Computed values

Mg2As (I4/mmm) was studied in r²SCAN, where its absorption cross section per particle volume (C_abs/V) for a small sphere immersed in water, 400 to 700 nm equals 8.6 μm²/μm³ and its absorption cross section per particle volume (C_abs/V) for a small sphere immersed in water, 700 to 1350 nm equals 1.1 μm²/μm³.
rhombohedral Zr3CoS6 (R-3) was studied in r²SCAN, where its C11 equals 152 GPa, its C12 equals 34.4 GPa, its C13 equals 32.8 GPa, its C33 equals 111 GPa, its C44 equals 34.3 GPa and its C14 equals -0.5 GPa.
Within r²SCAN, tetragonal Cu4MgLa2Si3 (P-4m2) is found to have an interband part of Im ε(ω) at a photon energy of 3 eV of 13 and an interband part of Im ε(ω) at a photon energy of 5 eV of 8.2.
monoclinic CuTeF6 (C2/c) was studied in r²SCAN, where its valence-band separation Ev1 − Ev2 within the VBM spin channel equals 0.40 eV.
HgCdSnSe4 (I-4) was studied in r2SCAN+rVV10, where its mean Bader charge on mercury atoms equals 0.41 e, its mean Bader charge on cadmium atoms equals 0.77 e, its mean Bader charge on tin atoms equals 1.26 e and its mean Bader charge on selenium atoms equals -0.61 e.
Within r2SCAN shifted to the HSE06 gap, Zn2InVO6 (C2/c) is found to have a direct absorption edge (α = 1 μm⁻¹) of 4.13 eV, a calculated energy difference ΔE (absorption onset minus band gap) of 0.08 eV, a direct absorption edge (α = 10 μm⁻¹) of 4.43 eV, a 589 nm absorption coefficient due to k-conserving transitions of 0.00 per μm and a η_max of an ideal 0.5 μm thick solar cell (direct transitions only) of 0.0 %.
Within r2SCAN+rVV10, monoclinic BaTeSe (C2) is found to have a mean Bader charge on barium atoms of 1.43 e, a mean Bader charge on tellurium atoms of -0.56 e and a mean Bader charge on selenium atoms of -0.87 e.
orthorhombic AlCo2Y2 (Immm) was studied in r²SCAN, where its energy width ΔE of the hyperbolic window equals 0.00 eV and its average interband ε₂ between 800 and 2500 nm equals 30.
Within r²SCAN, Nb5Rh (Cmmm) is found to have a real part of the dielectric constant at a wavelength of 633 nm of -16 and an ε″(633 nm) of 30.
Ba2AuIn3Al4 (P-4m2) was studied in r²SCAN, where its ħω_p equals 3.79 eV, its RMS Fermi velocity equals 6.25 ×10⁵ m/s, its ρ·λ equals 23.1 ×10⁻¹⁶ Ω m², its plasma frequency along the direction where it is lowest equals 2.42 eV, its maximum plasma frequency equals 4.32 eV and its resistivity–mean free path product along the best axis equals 18.5 ×10⁻¹⁶ Ω m².
Within r²SCAN, tetragonal Ga2Fe2CaC (P4/mmm) is found to have an average spin moment per Fe atom including induced moments of 1.8 Bohr magnetons.
triclinic VP2O7 (P-1) was studied in r2SCAN+U, where its V local moment equals 0.81 Bohr magnetons.